DFT results

PBEsol run on NbW₅Mo₄ intermetallic [No. 123] (remark: doubtful) finished: density of states within about 0.2 eV of the Fermi energy = 0.586 states/eV per atom
PBEsol+SOC run on Fe₂IrAl₃ intermetallic [No. 123] finished: density of states within about 0.2 eV of the Fermi energy = 0.681 states/eV per atom, largest atomic spin magnetic moment = 0.627 Bohr magnetons, magnitude of the largest atomic orbital magnetic moment = 0.034 Bohr magnetons
HSE06 run on Ba2In2Bi2P [C2/m], (010) surface, 6.5 Å film finished: density of states within about 0.2 eV of the Fermi energy = 0.185 states/eV per atom
MGGAC run on MnPdNiGa [I-4m2], (100) surface, 7.6 Å film finished: density of states within about 0.2 eV of the Fermi energy = 0.483 states/eV per atom, spin polarisation of the electronic states near the Fermi level = -15.80 %, largest atomic spin magnetic moment = 4.348 Bohr magnetons
PBEsol run on strontium platinum gallium germanide (Sr₃PtGa₃Ge₂) [No. 189], (101̄0)-oriented surface, 6.2 Å film finished: density of states within about 0.2 eV of the Fermi energy = 0.993 states/eV per atom
LDA run on uranium palladium germanide (UPd₂Ge₂) [No. 139], (100)-oriented surface, 8.2 Å film (remark: not the ground state) finished: density of states within about 0.2 eV of the Fermi energy = 2.265 states/eV per atom, spin polarisation of the electronic states near the Fermi level = 65.88 %
HSE06 run on yttrium telluride (Y₅Te) [No. 123], (110)-oriented surface, 13.4 Å film finished: density of states within about 0.2 eV of the Fermi energy = 1.053 states/eV per atom
WC run on LaIn₃Bi₂ intermetallic [No. 15], (001)-oriented surface, 18.4 Å film finished: density of states within about 0.2 eV of the Fermi energy = 0.445 states/eV per atom
HISS run on FeCo3Ni2 [P3m1], (11-20) surface, 7.4 Å film finished: density of states within about 0.2 eV of the Fermi energy = 0.147 states/eV per atom, spin polarisation of the electronic states near the Fermi level = 81.23 %, largest atomic spin magnetic moment = 3.430 Bohr magnetons
HISS run on ScTi₃ intermetallic [No. 59], (001)-oriented surface, 20.9 Å film finished: density of states within about 0.2 eV of the Fermi energy = 0.670 states/eV per atom
PBEsol run on La2PtAl6Si4 [R-3m], (10-11) surface, 10.8 Å film finished: density of states within about 0.2 eV of the Fermi energy = 0.317 states/eV per atom
PBEsol run on RuFe₂Al₃ intermetallic [No. 123], (110)-oriented surface, 8.2 Å film finished: density of states within about 0.2 eV of the Fermi energy = 0.861 states/eV per atom, spin polarisation of the electronic states near the Fermi level = -49.00 %, largest atomic spin magnetic moment = 2.087 Bohr magnetons